Computed values

Task: estimate the LDA result for spinel Y2CdS4 [Fd-3m] (+3% biaxial strain in the (001) plane).
Answer: average electron effective mass 0.21 m0

Task: estimate the GFN1-xTB (tight binding) result for ordered Ge0.125Si0.875C [#156] (+1.5% [0001] uniaxial strain).
Answer: directional harmonic mean hole mass ⟨1/m_h*⟩⁻¹ 0.967 m0, E_strain 3.215 meV/atom and σ (uniaxial, tension positive) 6.033 GPa

Task: estimate the r2SCAN result for an ultrathin sheet of TiSeTe (constrained to the ZrSeTe lattice) (remark: doubtful).
Answer: electron affinity (EA) 5.03 eV

Task: estimate the PET-OMAD-S (machine-learned potential) result for Pt2Pd2GeSi3 [Pm] (-3% biaxial strain in the (001) plane).
Answer: E_strain 18.87 meV/atom and mean in-plane normal stress in the tension-positive convention -6.750 GPa

Task: estimate the AM05 result for W2Al [#136] ((110) biaxial strain, ε = +1%).
Answer: D(E) averaged from about 0.4 eV below to about 0.4 eV above E_F 0.545 states/eV per atom

Q: What does PBE+D3(BJ) give for In2PAs [P-4m2]?
A: The lowest q = 0 optical phonon frequency ν_opt (minus sign if imaginary) is 50.22 cm^-1.

Task: estimate the PBE result for ordered Hf0.5Zr0.5 [#65] (at a pressure of 1.5 GPa).
Answer: cell volume per atom 22.3 A^3/atom

Task: estimate the PET-OMAD-S (machine-learned potential) result for Pt3NiAl4 [#146] ((0001) biaxial strain, ε = -0.5%).
Answer: cell volume per atom 13.8 A^3/atom

Q: What does r2SCAN give for ordered GaP0.25As0.75 [#38] ((001) biaxial strain, ε = +3%)?
A: The unit cell dimension a is 4.089 Å, the lattice parameter b is 8.176 Å, the cell length c is 10.92 Å, the mass density is 4.862 g/cm³, the avg. NN distance r_NN is 2.437 Å and the shortest P–neighbor distance in the first coordination shell is 2.411 Å.

Q: What does LDA give for SnMoSe4 [P-6m2]?
A: The D(E) averaged from about 0.2 eV below to about 0.2 eV above E_F is 0.320 states/eV per atom.

Measurements on unstrained AgCl (Fm-3m) find a band gap of 3.2 eV (indirect).
Task: estimate the GW (G0W0@PBE) result for rock-salt AgCl [#225] ((111) biaxial strain, ε = +0.8%).
Answer: calculated VBM–CBM gap 2.28 eV

Task: estimate the r2SCAN result for Ta2NbVO10 [#6] ((001) biaxial strain, ε = -0.8%).
Answer: unit cell dimension a 3.891 Å, lattice parameter b 3.750 Å, cell length c 12.79 Å, mass density 5.925 g/cm³, avg. NN distance r_NN 1.836 Å and shortest V–neighbor distance in the first coordination shell 1.604 Å